1. Au₂PdLa₂ (C2/m): r²SCAN reflectivity (450 nm) 38 %, reflectivity (550 nm) 45 %, reflectivity (633 nm) 54 %, reflectivity (650 nm) 56 %
2. ZnAuPtMg (I-4m2): r²SCAN reflectivity (450 nm) 54 %, reflectivity (550 nm) 55 %, reflectivity (633 nm) 68 %, reflectivity (650 nm) 69 %